α-calcium fluoride, -3% biaxial strain in the (001) plane | PBE+D3(BJ) | harmonic mean of the directional hole effective masses: 1.868 m_0 | energy difference ΔE with respect to the unstrained lattice: 15.56 meV atom⁻¹ | mean in-plane stress (negative in compression): -5.869 GPa